First-principles data

Compound	Space group	Case	Method	Remark	Result
N1 W2	I41/amd, no. 141	randomly placed Al atoms on W sites, 18% of W sites, equivalent to 12.0 per 100 total lattice sites	PBEsol	-	root-mean-square displacement of the atoms from their lattice sites 0.08 Å; largest principal strain against the perfect crystal at equal volume (in any cell, uncertain by up to 2 points) 1.4 %
α-cristobalite SiO2(101) with single silanols (one OH per surface Si) at 4.9 per nm²	-	reaction O-MoCl4* + BH3 → O-MoHCl3* + BH2Cl (ligand swap with a co-reactant; following O-H* + MoCl5 → O-MoCl4* + HCl; the grafted Mo is bonded to one O of the surface), cell cross-section 1.63 nm² parallel to the surface	transition-state theory on RPBE//r²SCAN+rVV10	not checked against measurements; the products lie above the transition state	log10 of the rate constant of crossing the barrier in s⁻¹ (from the adsorbed state, 400 °C) 8.5
Nb on W's site beside N on Se's site in free-standing monolayer 2H-WSe2	-	-	dielectric-dependent range-separated hybrid r²SCAN	such values missed their lab check	transition level above valence band (0/-1) 1.06 eV; transition level below conduction band (0/-1) 1.52 eV; transition level relative to the vacuum level (0/-1) -4.71 eV; transition level above valence band (-1/-2) 2.07 eV; transition level below conduction band (-1/-2) 0.51 eV; transition level relative to the vacuum level (-1/-2) -3.70 eV
LuCoC2	Amm2	r2SCAN structure, axes a < b < c	r²SCAN + Boltzmann transport with a constant mean free path	not checked against measurements	transverse orbital magnetoresistance Δρ/ρ (averaged over three axes, with field times mean free path at 100 T nm) 1.1 %; transverse orbital magnetoresistance Δρ/ρ (averaged over three axes, with field times mean free path at 1000 T nm) 35 %; longitudinal orbital magnetoresistance Δρ/ρ (averaged over three axes, with field times mean free path at 100 T nm) 0.47 %; longitudinal orbital magnetoresistance Δρ/ρ (averaged over three axes, with field times mean free path at 1000 T nm) 11 %
InGaZnO4 (amorphous)	-	O atom (bonded to 3 In and 1 Zn; 3.48 Å from the defect) at an O vacancy holding one H (charge -1; as H on metal; the missing O was bonded to 2 In and 1 Zn; nearest metals In at 1.9 Å, Zn at 2.2 Å, In at 2.2 Å, Ga at 3.3 Å and Ga at 3.6 Å)	LAK on r²SCAN geometries	such values missed their lab check; a learned potential made the glass; it may ionize in a larger cell; metals trap two of the electrons, and in HSE06 such forms are almost never as stable as charge +1; includes a lasting rearrangement of the glass	quadrupole coupling C_Q of ¹⁷O -2.39 MHz
bare α-Al2O3(0001)	-	reacted AlMe2(OiPr) (split into C4H10AlO (on Al and O) and CH3 (on Al)), coverage 0.73 per nm²	r²SCAN on r²SCAN+rVV10 geometries	other products may be lower	shift of the vacuum level by the adsorbate (relative to the adsorbate-free surface) -0.51 eV
free pair of neutral molybdenum and tungsten atoms	-	lowest state found, referenced to the free atoms	scalar-relativistic r²SCAN	not checked against measurements; lacks spin-orbit coupling, which matters here	interaction energy (1.8 Å apart) -2.045 eV; interaction energy (2 Å apart) -3.188 eV
bare, unpassivated (110) RuAl	-	Al atom (bonded to O and 2 C, and to 2 Ru of the surface) of intact adsorbed AlMe2(OiPr), 1.00 nm⁻² coverage	RPBE ΔSCF on r²SCAN+rVV10 geometries	its lab check passed, but had no case like this; its calibration, in a metal, may not carry over; at best metastable, as a reacted form is lower	core-level Al 2p3/2 binding energy (from the Fermi level, calibrated to one measured line) 72.75 eV
beta1-NiZn	P4/mmm, no. 123	-	r2SCAN	not checked against measurements	squared Drude plasma energy (along a) 30.3 eV²; squared Drude plasma energy (along c) 64.7 eV²
aqueous [Ni(C3H5NO2S)(H2O)3] complex	-	octahedral, triplet, ligand bound by 1 amine N, 1 carboxyl O and 1 thiol S; ligand, in any protonation state: L-cysteinate	B3LYP-D4/C-PCM with no outer waters	-	bond length from Ni to the ligand's amine N 2.084 Å; bond length from Ni to the ligand's carboxyl O 2.088 Å; bond length from Ni to the ligand's thiol S 2.403 Å; shortest bond length from Ni to water 2.140 Å; longest bond length from Ni to water 2.169 Å
(O2)_i in a-InGaO (In:Ga = 1:1)	-	void-adjacent site average	HSE06 (relaxed in HSE06)	a learned potential made the glass; not checked against measurements, and a related check on crystals missed	effective correlation energy U 0.20 eV
LuB12	Fm-3m	r2SCAN structure	r2SCAN	-	ballistic conductance per area (across the (001) plane) 0.363 ×10¹⁵ S/m²; ballistic conductance per area (across the (110) plane) 0.414 ×10¹⁵ S/m²; ballistic conductance per area (across the (111) plane) 0.424 ×10¹⁵ S/m²